Simulation summary

Y5P4S (Immm) by PET-OMat-S (machine-learned potential) -> minimum optical phonon frequency ω_min at the Γ point (imaginary modes negative) 89.98 cm^-1
ScRuIn5 (No. 123) by PET-OMat-S (machine-learned potential) -> minimum optical phonon frequency ω_min at the Γ point (imaginary modes negative) 71.96 cm^-1
CaB2Te4 (No. 87) by PET-OMAD-S (machine-learned potential) -> minimum optical phonon frequency ω_min at the Γ point (imaginary modes negative) -87.11 cm^-1
HfTi2NiSi4 (No. 6) by MACE-MPA-0 (machine-learned potential) -> minimum optical phonon frequency ω_min at the Γ point (imaginary modes negative) 102.0 cm^-1
ordered MgZnHf0.5Ti0.5Ir (No. 115) by SevenNet-0 (machine-learned potential) -> minimum optical phonon frequency ω_min at the Γ point (imaginary modes negative) -39.98 cm^-1
Li2NiIn (No. 216) by DFT (PBEsol) -> minimum optical phonon frequency ω_min at the Γ point (imaginary modes negative) 160.9 cm^-1
CsH3Cu2S2O10 (No. 12) by SevenNet-0 (machine-learned potential) -> minimum optical phonon frequency ω_min at the Γ point (imaginary modes negative) -111.9 cm^-1
TaAg3Al2 (No. 194) by PET-OMAD-S (machine-learned potential) -> minimum optical phonon frequency ω_min at the Γ point (imaginary modes negative) 36.47 cm^-1
CoTeBr (No. 156) by vdW-DF2 -> minimum optical phonon frequency ω_min at the Γ point (imaginary modes negative) 87.36 cm^-1
Cu4ZnGe (P-1) by PET-OMat-S (machine-learned potential) -> minimum optical phonon frequency ω_min at the Γ point (imaginary modes negative) 83.85 cm^-1
VCr2MgB4 (No. 47) by DFT (PBEsol) -> minimum optical phonon frequency ω_min at the Γ point (imaginary modes negative) 203.0 cm^-1
RuFeCo4 (Pmmm) by SevenNet-0 (machine-learned potential) -> minimum optical phonon frequency ω_min at the Γ point (imaginary modes negative) 58.35 cm^-1
LuCoAl2 (No. 63) by PET-OMat-S (machine-learned potential) -> minimum optical phonon frequency ω_min at the Γ point (imaginary modes negative) 91.25 cm^-1
CuHfO3 (No. 148) by MACE-MPA-0 (machine-learned potential) -> minimum optical phonon frequency ω_min at the Γ point (imaginary modes negative) 93.07 cm^-1
ordered AlP0.2As0.4Sb0.4 (No. 119) by PET-OMAD-S+D3(BJ) (machine-learned potential) -> minimum optical phonon frequency ω_min at the Γ point (imaginary modes negative) 53.38 cm^-1
TaCu2Al5 (I4/mmm) by DFT (PBEsol) -> minimum optical phonon frequency ω_min at the Γ point (imaginary modes negative) 106.7 cm^-1
Cr3Au (No. 65) by SevenNet-0 (machine-learned potential) (remark: not the ground state) -> minimum optical phonon frequency ω_min at the Γ point (imaginary modes negative) 60.17 cm^-1
ordered ScSbSe1.5Te1.5 (No. 44) by PET-OMat-S (machine-learned potential) -> minimum optical phonon frequency ω_min at the Γ point (imaginary modes negative) -62.17 cm^-1
CrCo4 (No. 87) by MEAM (force field) -> minimum optical phonon frequency ω_min at the Γ point (imaginary modes negative) 165.4 cm^-1
CS2 (No. 62), at 2 GPa by HSE06+D3 -> minimum optical phonon frequency ω_min at the Γ point (imaginary modes negative) 31.92 cm^-1
InAlWO6 (No. 163) by PET-MAD-S 1.6 (machine-learned potential) -> minimum optical phonon frequency ω_min at the Γ point (imaginary modes negative) 101.2 cm^-1
ordered Mg0.4Hg0.6Se0.2Te0.8 (No. 71) by PET-OMat-S (machine-learned potential) -> minimum optical phonon frequency ω_min at the Γ point (imaginary modes negative) -35.66 cm^-1
Ni3ZnAl2 (P4/mmm) by PET-OMat-S (machine-learned potential) -> minimum optical phonon frequency ω_min at the Γ point (imaginary modes negative) 134.6 cm^-1
K2AuCuSe2 (No. 12) by SG4 -> minimum optical phonon frequency ω_min at the Γ point (imaginary modes negative) 23.60 cm^-1